Computed values

Formula & Symmetry & Case & Theory & Result \\
\hline
SrCo2Al9 & P6/mmm & - & DFT (PBEsol) & average volume per atom 17.2 Å³/atom \\
HfZrCSe & R3m & - & HSE06 hybrid DFT & calculated E_g 0.00 eV \\
Cs2AgYCl6 & Fm-3m & on the lattice of Cs2AgSbCl6 & r2SCAN meta-GGA & average nearest-neighbor distance 2.866 Å; average nearest-neighbor distance at the 6-coordinate Y site 2.625 Å \\
IrAsSe & P213 & - & DD-RSH-CAM & calculated E_g 1.93 eV \\